Calculated properties

crystal & case & method & remark & mean energy of the Hf d level in the conduction band (above the valence band edge) [eV] & bottom of the Hf d level in the conduction band (above the valence band edge) [eV] & top of the Hf d level in the conduction band (above the valence band edge) [eV] & filling of the Hf d level in the conduction band [%] & share on Hf of the Hf d level in the conduction band [%] \\
\hline
α-Ga$_{2}$O$_{3}$ (R-3c) doped with Hf on 6.25% of the Ga sites (2.6×10²¹ cm⁻³) & periodic dopants in the neutral charge state, lattice vectors of the r2SCAN-relaxed undoped host, spin-orbit effects omitted & TASK on r²SCAN geometries & not checked against measurements & 7.17 & 6.91 & 7.63 & 0.0 & 65 \\